Q: What does transition-state theory on r2SCAN+rVV10 give for the reaction SiH4(g) → SiH3* + H* (dissociative adsorption; SiH3 goes to the C atom and H to the Si atom) at an atom of a step's edge and a top atom bonded to it (bare Si and bare C) on H-precovered 4H-SiC(000-1) surface with bilayer steps, bare only where the reaction needs open sites (cell cross-section 2.62 nm² parallel to the surface) (remark: this method missed its lab check on barriers)?
A: The log10 of the reaction rate per free site in s⁻¹ from the gas at 1 Torr and 1100 °C is 2.9, the log10 of the reaction rate per free site in s⁻¹ from the gas at 1 Torr and 1350 °C is 2.9 and the log10 of the reaction rate per free site in s⁻¹ from the gas at 1 Torr and 1600 °C is 3.0.

Task: estimate the r²SCAN result for the F interstitial next to a C dopant on an O site (F<sub>i</sub>–C<sub>O</sub>) in quartz (SiO<sub>2</sub>) (space group P3<sub>2</sub>21) (charge state +1, C1 symmetry).
Answer: F–C bond length at the defect 1.280 Å and net integrated spin magnetization 0 Bohr magnetons